Calculated properties

MACE-MPA-0 (machine-learned potential) predicts that cubic FeGaRhZr [F-43m] has a bulk modulus B of 162 GPa.

PET-OMat-S (machine-learned potential) gives hexagonal RuSiZn2 [P63/mmc] a bulk modulus B of 132 GPa.

PET-MAD-S 1.6 (machine-learned potential) predicts that trigonal Ge2Ir2LaMg [P-3m1] has a bulk modulus B of 108 GPa.

PET-OMat-S (machine-learned potential) gives monoclinic Al2Fe9In10 [C2] a bulk modulus B of 87 GPa.

MACE-MPA-0 (machine-learned potential) gives orthorhombic CoHf3NbSb2Ti2 [Amm2] a bulk modulus B of 142 GPa.

r2SCAN gives BaAl2Po4 [I422] a bulk modulus B of 23 GPa.

PET-OMat-S+D3(BJ) (machine-learned potential) gives orthorhombic Ba3S4SrTe4Zr2 [Amm2] a bulk modulus B of 48 GPa.

PET-MAD-S 1.6 (machine-learned potential) predicts that orthorhombic Au3InSb [Pmmn] has a bulk modulus B of 86 GPa.

PBEsol gives trigonal PbSrTe2 [P-31m] a bulk modulus B of 39 GPa.

PBEsol gives tetragonal CoCuTi2 [P4mm] a bulk modulus B of 152 GPa.

PET-OMat-S (machine-learned potential) predicts that tetragonal Au2CuTi [P4/mmm] has a bulk modulus B of 139 GPa.

PBEsol predicts that trigonal CF2N2Sr2 [P-3m1] has a bulk modulus B of 67 GPa.